Simulation summary

Calculations on a (2-1-14) slab of tin rhenium chloride SnReCl₆ in P-31c with r2SCAN+rVV10 (remark: perhaps lowered by a distortion) yield an E_surf of 0.1 J m-2.